First-principles data

With HSE06 hybrid DFT, we obtain for Ni2AlO4 [I41/amd] (remark: doubtful: the run may have ended in a false, metastable or unconverged electronic or spin state) a DOS near EF (about ±0.4 eV) of 0.237 states/eV per atom and a maximum local spin moment of 1.494 Bohr magnetons.